First-principles data

We ran HSE12s on Ni<sub>2</sub>RuTiGe<sub>2</sub> (#99) (remark: without LO-TO splitting) and found that its highest optical phonon frequency at Γ is 330 cm^-1.
We ran PET-OMAD-S+D3(BJ) (machine-learned potential) on C<sub>12</sub>H<sub>14</sub>N<sub>4</sub>O<sub>6</sub>Zn (#2) (at 1 GPa) (remark: without LO-TO splitting) and found that its highest optical phonon frequency at Γ is 3129 cm^-1.
When Al<sub>2</sub>In<sub>2</sub>SbAs<sub>3</sub> (#156) is calculated with MACE-MPA-0 (machine-learned potential) (remark: without LO-TO splitting), the highest optical phonon frequency at Γ is 335 cm^-1.
We ran PET-OMat-S (machine-learned potential) on PtFe<sub>2</sub>Ti<sub>3</sub> (#123) (remark: without LO-TO splitting) and found that its highest optical phonon frequency at Γ is 322 cm^-1.
We ran rVV10 on C<sub>6</sub>H<sub>4</sub>BrNO (#4) (at 2 GPa) (remark: without LO-TO splitting) and found that its highest optical phonon frequency at Γ is 3170 cm^-1.
We ran MACE-MPA-0+D3(BJ) (machine-learned potential) on SnSi<sub>3</sub>O<sub>8</sub> (#5) (remark: without LO-TO splitting) and found that its highest optical phonon frequency at Γ is 1123 cm^-1.
When HfMnIrSn (F-43m) is calculated with BLYP (remark: without LO-TO splitting), the highest optical phonon frequency at Γ is 198 cm^-1.
We ran PET-MAD-S 1.6 (machine-learned potential) on InAg<sub>6</sub>Mg<sub>5</sub> (#71) (remark: without LO-TO splitting) and found that its highest optical phonon frequency at Γ is 245 cm^-1.
When RuNi<sub>3</sub>Co<sub>4</sub> (#10) is calculated with MACE-MPA-0 (machine-learned potential) (remark: without LO-TO splitting), the highest optical phonon frequency at Γ is 252 cm^-1.
We ran PET-OMat-S (machine-learned potential) on Zn2HgSe2Te (Cm) (remark: without LO-TO splitting) and found that its highest optical phonon frequency at Γ is 201 cm^-1.
We ran HSE06 on WY<sub>2</sub> (#139) (at 4 GPa) (remark: without LO-TO splitting) and found that its highest optical phonon frequency at Γ is 187 cm^-1.
When C<sub>2</sub>H<sub>5</sub>N<sub>7</sub>O<sub>4</sub> (#14) is calculated with CHGNet 0.3.0+D3(BJ) (machine-learned potential) (remark: doubtful: it relaxed to a cell whose proportions differ from the given one's by over 8%; without LO-TO splitting), the highest optical phonon frequency at Γ is 3232 cm^-1.